crystal & symmetry & theory & V/N [Å^3/atom] \\
\hline
lithium cadmium hydride (LiCdH$_2$) & P4/mmm, No. 123 & r²SCAN & 11.9 \\